| Compound | Symmetry | Case | Functional | Remark | Result |
|---|---|---|---|---|---|
| Li2H4O2BrI | Pmm2 | under uniaxial strain of +0.5% in the [001] direction | r2SCAN | - | energy relative to the unstrained cell 0.036 meV/atom; uniaxial stress, positive in tension 0.159 GPa |
| HgZn2Te3 | P3m1 | sheared by +3.6% between the [1-100] and [11-20] axes | PBEsol | - | energy relative to the unstrained cell 2.592 meV/atom; shear stress 0.765 GPa |
| TiSe2 | Pbcn | -2.4% biaxial strain in the (001) plane, other dimensions held | r2SCAN | - | energy relative to the unstrained cell 11.94 meV/atom; mean in-plane stress, positive in tension -3.877 GPa |
| A-La2O3 | - | under uniaxial strain of -3% in the [11-20] direction | r2SCAN | - | energy relative to the unstrained cell 4.285 meV/atom; uniaxial stress, positive in tension -2.779 GPa |
| Mg4STe3 | Cm | ε_biax = -1% in the (001) plane | rMS-RPBEl | - | energy relative to the unstrained cell 1.019 meV/atom; mean in-plane stress, positive in tension -0.509 GPa |
| SiGe | P2_1 | under uniaxial strain of -3% in the [100] direction | GFN1-xTB (tight binding) | - | energy relative to the unstrained cell 7.852 meV/atom; uniaxial stress, positive in tension -3.950 GPa |
| PbSnSeS | Pmm2 | ε_biax = +3% in the (100) plane | r²SCAN+rVV10+SOC | - | energy relative to the unstrained cell 12.08 meV/atom; mean in-plane stress, positive in tension 2.180 GPa |
| Pb4SnTe5 | R-3m | under biaxial strain of -3% in the (0001) plane, other dimensions fixed | r²SCAN+rVV10 | - | energy relative to the unstrained cell 20.61 meV/atom; mean in-plane stress, positive in tension -3.478 GPa |
| Cu2CdGeS2Se2 | Fmm2 | under biaxial strain of -3.6% in the (001) plane, other dimensions fixed | HSE06 | doubtful: two programs disagree under PBEsol | energy relative to the unstrained cell 28.42 meV/atom |
| Al3B3As4Sb2 | P3m1 | under biaxial strain of +1.5% in the (0001) plane, other dimensions fixed | AM05 | doubtful: the k-mesh, or the interpolation on it, may be too coarse | energy relative to the unstrained cell 3.658 meV/atom; mean in-plane stress, positive in tension 2.119 GPa |
| In2Ga3As4Sb | R3m | ε_biax = -1% in the (0001) plane | PBEsol | - | energy relative to the unstrained cell 1.999 meV/atom; mean in-plane stress, positive in tension -1.249 GPa |
| AgZnAsO4 | I-4 | ε_biax = +1.5% in the (001) plane | PBEsol | - | energy relative to the unstrained cell 1.265 meV/atom; mean in-plane stress, positive in tension 0.906 GPa |
| AlNbO4 | Cmmm | +1.5% uniaxial strain along [100] | r2SCAN | - | energy relative to the unstrained cell 4.049 meV/atom; uniaxial stress, positive in tension 8.704 GPa |
| c-BN | - | under uniaxial strain of +3.6% in the [001] direction | non-SCC DFTB (tight binding) | - | energy relative to the unstrained cell 15.38 meV/atom; uniaxial stress, positive in tension 21.25 GPa |
| InAl2N3 | P3m1 | +1.5% biaxial strain in the (10-10) plane | r2SCAN | - | energy relative to the unstrained cell 6.043 meV/atom; mean in-plane stress, positive in tension 5.283 GPa |
| Sn4TiS4Se6 | P3m1 | +1.5% biaxial strain in the (0001) plane | rVV10 | - | energy relative to the unstrained cell 3.910 meV/atom; mean in-plane stress, positive in tension 1.635 GPa |
| BaSi2 | P6/mmm | ε = +1% along [11-20], all other strain components zero | MACE-MPA-0 (machine-learned potential) | - | energy relative to the unstrained cell 0.550 meV/atom; uniaxial stress, positive in tension 0.668 GPa |
| Föppl-structure LiO | - | sheared by +4.5% between the [0001] and [11-20] axes | r²SCAN+D3(BJ)-ATM | - | energy relative to the unstrained cell 2.211 meV/atom; shear stress 2.009 GPa |
| hexagonal CrSi2 | - | ε = -3.6% along [0001], all other strain components zero | PBEsol | - | energy relative to the unstrained cell 23.14 meV/atom; uniaxial stress, positive in tension -18.54 GPa |
| Al3PAs2 | P3m1 | ε = +2% along [1-100], all other strain components zero | r2SCAN | - | energy relative to the unstrained cell 4.103 meV/atom; uniaxial stress, positive in tension 2.956 GPa |
| BiSbSeTe2 | P2/m | under uniaxial strain of -0.75% in the [010] direction | rVV10 | - | energy relative to the unstrained cell 0.310 meV/atom; uniaxial stress, positive in tension -0.407 GPa |
| 3R-WS2 | - | sheared by +1.2% between the [11-20] and [1-100] axes | GFN1-xTB (tight binding) | - | energy relative to the unstrained cell 0.641 meV/atom; shear stress 1.008 GPa |
| InGa3P3Sb | Pm | +6.75% shear strain between [010] and [100] | PBEsol | - | energy relative to the unstrained cell 12.34 meV/atom; shear stress 2.523 GPa |
| 2H-BaNiO3 | - | ε_biax = +0.75% in the (10-10) plane | r²SCAN+rVV10 | - | energy relative to the unstrained cell 1.074 meV/atom; mean in-plane stress, positive in tension 1.743 GPa |